Ca2Mn(AsO4)2·2H2O (P-1): theory against experiment

### Density
| source | value | notes |
|---|---|---|
| r2SCAN+U | 3.62 g/cm³ | calculated |
| experiment | 3.55 g/cm³ | parabrandtite, measured specific gravity |
| experiment | 3.6 g/cm³ | parabrandtite, calculated from X-ray cell |